Simulation summary

When Cu2GaAlSe4 (I-4) is calculated with r2SCAN+rVV10, the formation energy is -0.65 eV per atom.
We ran r2SCAN on epsilon-VO(PO4) (Cc, No. 9) and found that its density is 3.29 g/cm³, its energy above competing phases is -72 meV/atom and its cohesive energy is 5.59 eV/atom.
When Mn2Fe3Pb (I4_1/amd, No. 141) is calculated with r2SCAN, the density is 8.99 g/cm³, the energy above competing phases is 260 meV/atom, the cohesive energy is 3.62 eV/atom and the states at Fermi level is 0.52 per eV per atom.
When ScAlCO (R-3m, No. 166) (temperature: 300, bands: hse06, carriers: electrons, doping: 19) is calculated with AMSET without the carriers' screening of phonons (r2SCAN's bands fitted to HSE06's, with spin-orbit coupling), the Seebeck coefficient with 10¹⁹ electrons per cm³ at 300 K by AMSET is -306 μV/K, the peak power factor with electrons at 300 K by AMSET is 19.5 μW/(cm K²), the peak power factor with electrons at 300 K by AMSET along the best axis is 27.3 μW/(cm K²), the ratio of the best axis's peak power factor with electrons at 300 K by AMSET to the worst axis's at that doping is 7.0 and the peak figure of merit with electrons at 300 K for an assumed lattice is 0.52.
When YCu4P2 (P4_2/mnm, No. 136) is calculated with r2SCAN, the plasma energy in r2SCAN is 4.25 eV, the resistivity at 300 K of a square wire 8 nm wide in r2SCAN is 32.3 μΩ cm, the phonon-limited resistivity at 77 K by Ziman's formula is 2.23 μΩ cm, the Drude lifetime of the electrons at 300 K in r2SCAN is 15.8 fs, the rise of the phonon-limited resistivity with temperature at 300 K in r2SCAN is 0.381 % per K and the ratio of the highest to the lowest resistivity by direction in r2SCAN is 1.21.
When CaNi2Zn3 (P6/mmm, No. 191) is calculated with r2SCAN, the net magnetic moment is 0.00 μB per atom.
We ran perturbation theory (r2SCAN) on CuCdGaS3 (Cm, No. 8) and found that its electronic permittivity, as AMSET was given it is 7.2.
We ran r2SCAN on the (0001) surface of FeSn2 (P6222) and found that its work function is 4.39 eV.